Computed values

HSE06 run on Na₂ZnSi₂O₆ (C2/c) finished: theoretical band gap = 5.53 eV
r²SCAN run on LiP (P2₁2₁2₁) finished: hole mass (along b) = 0.37 m_e, hole mass (along c) = 0.73 m_e, hole mass (along a) = 0.86 m_e
r²SCAN run on Mn₂Cu₃Ge (P6₃/mmc) finished: volume = 13.4 Å³ per atom
r²SCAN run on Li8AmO6 (R-3) finished: volume = 9.5 Å³ per atom
r²SCAN run on Sc₆Zn₅Ga (Cmmm) finished: mean Bader basin volume (Sc) = 12.3 Å³, mean Bader basin volume (Zn) = 24.2 Å³, mean Bader basin volume (Ga) = 27.1 Å³
r2SCAN+U run on BaAg2NiF6 (P21/c) finished: mean Bader charge (Ag) = 0.76 e, mean Bader charge (Ba) = 1.70 e, mean Bader charge (Ni) = 1.49 e, mean Bader charge (F) = -0.79 e
r²SCAN run on La₄Ir₃ (R-3m) finished: interband ε2 (0.5 eV) = 60, interband ε2 (0.75 eV) = 25, interband ε2 (1 eV) = 15, interband ε2 (1.25 eV) = 17, interband ε2 (1.5 eV) = 31, interband ε2 (2 eV) = 19
r²SCAN run on LiThNS (P4/nmm) finished: electron density of states mass = 1.2 m_e, effective density of conduction states at 300 K = 3.3e+19 per cm³, distance to the next conduction band = 0.13 eV, hole mass = 1.2 m_e, hole density of states mass = 5.1 m_e, effective density of valence states at 300 K = 2.9e+20 per cm³
r²SCAN run on Ba3Ga2SnGe (Imm2) finished: states at the Fermi level = 0.32 per eV per atom
r²SCAN run on Ba₅Al₂Ge₇ (C2/m) finished: elastic constant (C46) = 1.8 GPa
r²SCAN run on CaZn₄Ge₂ (P2/m) finished: mean interband ε2 from 800 to 2500 nm = 22
r²SCAN run on Zr₂CuAl (Amm2) finished: theoretical band gap = 0.00 eV
r2SCAN+rVV10 run on C₁₆H₈I₂N₂O₂ (P2₁/c) finished: mean Bader charge (C) = 0.21 e, mean Bader charge (H) = 0.19 e, mean Bader charge (O) = -1.19 e, mean Bader charge (N) = -1.34 e, mean Bader charge (I) = 0.11 e
r2SCAN with spin–orbit coupling run on Mn(CO₃)₂ (R-3) finished: magnetic anisotropy constant = 0.047 MJ/m³, magnetic anisotropy energy = 0.027 meV per magnetic atom, spin magnetisation = 0.39 T
r²SCAN run on Y₆PdZn (I4/mmm) finished: log moment slope with log volume = -0.13, hydrostatic bulk modulus = 51.2 GPa
r²SCAN run on Hg₂CdZnS₄ (I-42m) finished: shear modulus = 18.9 GPa, Young's modulus = 51.6 GPa, Poisson ratio = 0.36, density = 6.10 g/cm³, hydrostatic bulk modulus = 63.5 GPa, universal anisotropy index = 1.1